Computed values

GGA-PBEsol predicts that an ordered alloy with Ir on 1 of 8 Ti sites in TiN [Fm-3m] (neutral Ti7IrN8 cell of symmetry Fm-3m, in tension along [100], other stresses relaxed) has a tensile Cauchy stress σ at a strain of 15% of 22.1 GPa, a tensile Cauchy stress σ at a strain of 17.5% of 24.5 GPa, a tensile Cauchy stress σ at a strain of 20% of 25.8 GPa, a tensile Cauchy stress σ at a strain of 22.5% of 26.1 GPa, a tensile Cauchy stress σ at a strain of 25% of 25.9 GPa and a tensile Cauchy stress σ at a strain of 27.5% of 25.2 GPa.